First-principles data

| Formula | Symmetry | Theory | Remark | Result |
|---|---|---|---|---|
| MoNbO<sub>8</sub>VW | Pmmm | r2SCAN | doubtful | Mo–neighbour distance averaged over the 6 closest atoms 2.013 Å |
| MoPt3SSe4Te3 | Pm | rev-vdW-DF2 | - | Mo–neighbour distance averaged over the 6 closest atoms 2.556 Å; Pt–neighbour distance averaged over the 6 closest atoms 2.652 Å |
| Mo<sub>3</sub>NbS<sub>3</sub>Se<sub>5</sub> | Pm | PBE+D3(BJ) | - | Mo–neighbour distance averaged over the 6 closest atoms 2.486 Å |
| C<sub>3</sub>MoW<sub>2</sub> | Cm | r2SCAN | - | Mo–neighbour distance averaged over the 6 closest atoms 2.201 Å |
| Zr2MoW3N6 | Cm | r2SCAN | - | Mo–neighbour distance averaged over the 6 closest atoms 2.230 Å; W–neighbour distance averaged over the 6 closest atoms 2.226 Å |
| HfMo<sub>2</sub>O<sub>8</sub>Ti | P2 | PBE | - | Mo–neighbour distance averaged over the 6 closest atoms 2.028 Å |